First-principles data

Q: What does DFT (r2SCAN) give for the (150) surface of β-MoB (Cmcm)?
A: The surface formation energy is 3.03 J m-2.

Task: estimate the DFT (r2SCAN) result for a V_O^× center in CaLu2O4 (No. 62) (O-rich).
Answer: formation enthalpy 7.01 eV

Q: What does r2SCAN+rVV10 give for Ti3RuO8 (No. 71)?
A: The equilibrium crystal shape (ECS) elongation is 1.431, the ECS flatness is 1.03, the relative area of the most exposed facet family in the Wulff construction is 34 %, the average surface energy of the equilibrium crystal shape is 1.26 J m-2 and the ΔEf (5 nm particle) is -2.703 eV per atom.

Q: What does DFT (r2SCAN) give for the (20-1) surface of Sr2PdTl3 (Cm)?
A: The surface formation energy is 0.50 J m-2.

Q: What does HSE06, as a correction to r2SCAN give for a (1 0 1)-oriented surface of TlV2SbO8 (No. 62)?
A: The HSE06 electron affinity is 3.61 eV and the ionization energy (HSE06) is 7.97 eV.

Q: What does an optimally tuned hybrid (PBE-based, from HSE06's permittivity) give for PbTiO4 (I41md) (permittivity: HSE06)?
A: The tuned percentage of short-range HF exchange is 18.5 % and the Wannier spread Ω of the orbital used for tuning is 1.05 Å².

Task: estimate the r2SCAN+rVV10 result for Zn3TeSe2 (Cc).
Answer: calculated minimum direct energy gap 1.73 eV

Q: What does DFT (r2SCAN) give for a (2 1 0)-oriented surface of ZrFeSb (No. 216)?
A: The electron work function is 3.77 eV.

Q: What does hybrid DFT (HSE06) give for Cs4RhO5 (No. 11)?
A: The calculated energy band gap is 1.30 eV.

Task: estimate the r2SCAN+rVV10 result for the (010) surface of SrCaSmBiO6 (Pc) (remark: about 0.4 eV more on a face of like energy; 4f levels left out).
Answer: ionization potential (semilocal DFT) 6.34 eV and EA (semi-local DFT) 3.39 eV

Q: What does BEEF-vdW give for Pd14AgSb (No. 123)?
A: The mean atomic volume is 16.2 Å3/atom.

In the lab, Pt2Si (I4/mmm) shows a density of 16.268 g/cm³ (X-ray).
Task: estimate the DFT (r2SCAN) result for α-Pt2Si.
Answer: density 14.99 g/cm³, formation energy ΔEcp relative to the most competing phases -73 meV/atom, E_coh 6.11 eV per atom and electronic DOS g(EF) 0.23 per eV per atom

Task: estimate the DFT (r2SCAN) result for CaAg2Zn3 (No. 191).
Answer: density 6.80 g/cm³, formation energy ΔEcp relative to the most competing phases -1 meV/atom, E_coh 2.27 eV per atom and electronic DOS g(EF) 0.39 per eV per atom

Q: What does DFT (r2SCAN) give for FePt8Ga7Sn8 (F-43m)?
A: The bulk modulus K is 117 GPa.

Q: What does hybrid DFT (HSE06) give for ordered MgTe0.75Se0.25 (No. 31)?
A: The calculated minimum direct energy gap is 3.32 eV and the calculated Eg^SOC is 3.07 eV.

Q: What does DFT (r2SCAN) give for YPtAl (No. 62)?
A: The mean E_vac for a set of vacancies is 1.82 eV.

Q: What does DFT (r2SCAN) give for a (0001)-oriented surface of Hf6In2N (No. 164)?
A: The electron work function is 4.16 eV.

Task: estimate the hybrid DFT (HSE06) result for BaAg2SnS4 (No. 23).
Answer: magnetization M 0.00 Bohr magnetons per atom

Q: What does DFT (r2SCAN) give for a (1 1 1)-oriented surface of Ni3B (No. 62) (no spin)?
A: The electron work function is 4.73 eV.

Q: What does DD-RSH-CAM with spin-orbit coupling give for Sr2Hf7O16 (No. 148)?
A: The calculated energy band gap is 7.40 eV.

Task: estimate the DFT (r2SCAN) result for Tc2FeSn3 (No. 65).
Answer: shear elastic modulus 65 GPa and Young's modulus 166 GPa

Q: What does DD-r2SCANH with spin-orbit coupling give for BaSi(PO4)2 (No. 12)?
A: The DD-r2SCANH minimum direct gap minus fundamental gap is 0.08 eV.

Task: estimate the DFT (r2SCAN) result for Sc4Ni3Rh (Pmmm).
Answer: shear elastic modulus 51 GPa and Young's modulus 134 GPa

Task: estimate the DFT (r2SCAN) result for Mg3TaIr4 (No. 123).
Answer: density 14.16 g/cm³, formation energy ΔEcp relative to the most competing phases -30 meV/atom, E_coh 5.82 eV per atom and electronic DOS g(EF) 0.22 per eV per atom